DFT results

SevenNet-0+D3(BJ) (machine-learned potential) gives Zn3HgSe2Te2 in P3m1 a GH of 12.27 GPa, an aggregate Young's modulus Y (VRH) of 34.11 GPa, an elastic stiffness c11 of 65.55 GPa, an elastic stiffness c12 of 43.84 GPa, an elastic stiffness c13 of 39.97 GPa and an elastic stiffness c33 of 86.57 GPa.

HSE06+D3(BJ) gives WVSe3Te in P3m1 a GH of 43.73 GPa, an aggregate Young's modulus Y (VRH) of 106.4 GPa, an elastic stiffness c11 of 177.5 GPa, an elastic stiffness c12 of 53.88 GPa, an elastic stiffness c13 of 15.08 GPa and an elastic stiffness c33 of 87.68 GPa.

DFT (PBEsol) gives Sr2BiSbO6 in C2/m a GH of 46.15 GPa, an aggregate Young's modulus Y (VRH) of 123.8 GPa, a highest phonon frequency at q = 0 for the cell used in the calculation of 653.9 cm⁻¹, a νH of 0.341, a longitudinal acoustic velocity (polycrystalline average) of 5.302 km s⁻¹ and a speed of sound (shear waves, polycrystal) of 2.603 km s⁻¹.

PET-MAD-S 1.6 (machine-learned potential) predicts that AlGa3P2Bi2 in C2 has a GH of 34.82 GPa, an aggregate Young's modulus Y (VRH) of 86.96 GPa, a highest phonon frequency at q = 0 for the cell used in the calculation of 404.0 cm⁻¹, an energy relative to the composition-weighted average of Al2PBi and Ga2PBi in their I-42d forms of 1.233 meV atom⁻¹, a νH of 0.248 and a longitudinal acoustic velocity (polycrystalline average) of 4.220 km s⁻¹.

PET-OMAD-S (machine-learned potential) predicts that LaCN2I in P21/m has a GH of 23.70 GPa, an aggregate Young's modulus Y (VRH) of 62.36 GPa, a νH of 0.315, a longitudinal acoustic velocity (polycrystalline average) of 3.979 km s⁻¹, a speed of sound (shear waves, polycrystal) of 2.066 km s⁻¹ and a θD from the mean sound velocity of 261.3 K.

DFT-LDA predicts that Sn2GeSi in P-6m2 has a GH of 40.10 GPa, an aggregate Young's modulus Y (VRH) of 98.60 GPa, an elastic stiffness c11 of 119.6 GPa, an elastic stiffness c12 of 36.35 GPa, an elastic stiffness c13 of 25.04 GPa and an elastic stiffness c33 of 134.8 GPa.

PET-MAD-S 1.6 (machine-learned potential) predicts that ordered Sn0.1Si0.9 in R3m has a GH of 48.84 GPa, an aggregate Young's modulus Y (VRH) of 121.7 GPa, an elastic stiffness c11 of 149.8 GPa, an elastic stiffness c12 of 47.55 GPa, an elastic stiffness c13 of 38.73 GPa and an elastic stiffness c33 of 169.2 GPa.

DFT (PBEsol) predicts that silver rhodium sulfide (AgRhS2) in P-3m1 has a GH of 12.36 GPa, an aggregate Young's modulus Y (VRH) of 35.82 GPa, an elastic stiffness c11 of 169.3 GPa, an elastic stiffness c12 of 95.71 GPa, an elastic stiffness c13 of 94.64 GPa and an elastic stiffness c33 of 143.5 GPa.

PET-OMAD-S (machine-learned potential) gives Ru2CaBGe2 in P4/mmm a GH of 89.26 GPa, an aggregate Young's modulus Y (VRH) of 220.8 GPa, an elastic stiffness c11 of 350.2 GPa, an elastic stiffness c12 of 75.52 GPa, an elastic stiffness c13 of 47.27 GPa and an elastic stiffness c33 of 244.2 GPa.

DFT (PBEsol) gives lanthanum niobium vanadium oxide (La2NbVO8) in I-4m2 a GH of 34.16 GPa, an aggregate Young's modulus Y (VRH) of 93.37 GPa, a highest phonon frequency at q = 0 for the cell used in the calculation of 874.3 cm⁻¹, an energy relative to the composition-weighted average of LaVO4 and LaNbO4 in their I41/amd forms of 2.089 meV atom⁻¹, a νH of 0.367 and a longitudinal acoustic velocity (polycrystalline average) of 5.761 km s⁻¹.

PET-OMAD-S (machine-learned potential) gives MoCuPt intermetallic in I4mm a GH of 96.47 GPa, an aggregate Young's modulus Y (VRH) of 252.8 GPa, an elastic stiffness c11 of 367.3 GPa, an elastic stiffness c12 of 140.1 GPa, an elastic stiffness c13 of 179.2 GPa and an elastic stiffness c33 of 276.6 GPa.

PET-OMat-S+D3(BJ) (machine-learned potential) gives sodium calcium cobalt hydride (NaCaCoH6) in F-43m a GH of 30.18 GPa, an aggregate Young's modulus Y (VRH) of 74.12 GPa, an elastic stiffness c11 of 83.07 GPa, an elastic stiffness c12 of 26.61 GPa, an elastic stiffness c44 of 31.55 GPa and a νH of 0.228.

PET-OMAD-S (machine-learned potential) predicts that Si7C5 in P31m has a GH of 149.0 GPa, an aggregate Young's modulus Y (VRH) of 350.3 GPa, a highest phonon frequency at q = 0 for the cell used in the calculation of 815.8 cm⁻¹, a mixing enthalpy (reference states: Si and C, both in space group P63/mmc) of -59.60 meV atom⁻¹, a νH of 0.175 and a theoretical Vickers hardness (Hv, empirical model) of 22.50 GPa.

PET-OMat-S (machine-learned potential) gives vanadium tungsten gallium carbide (V3WGa2C2) in P3m1 a GH of 116.1 GPa, an aggregate Young's modulus Y (VRH) of 285.3 GPa, an elastic stiffness c11 of 311.4 GPa, an elastic stiffness c12 of 88.42 GPa, an elastic stiffness c13 of 120.9 GPa and an elastic stiffness c33 of 295.1 GPa.

rVV10 gives cadmium indium aluminum sulfide (Cd3InAlS6) in R3m a GH of 11.66 GPa, an aggregate Young's modulus Y (VRH) of 32.59 GPa, an elastic stiffness c11 of 65.51 GPa, an elastic stiffness c12 of 47.49 GPa, an elastic stiffness c13 of 41.93 GPa and an elastic stiffness c33 of 88.46 GPa.

PET-MAD-S 1.6 (machine-learned potential) gives WSe3 (tungsten triselenide) in P21/c (remark: doubtful) a GH of 49.50 GPa, an aggregate Young's modulus Y (VRH) of 118.5 GPa, a νH of 0.197, a longitudinal acoustic velocity (polycrystalline average) of 4.120 km s⁻¹, a speed of sound (shear waves, polycrystal) of 2.531 km s⁻¹ and a θD from the mean sound velocity of 294.1 K.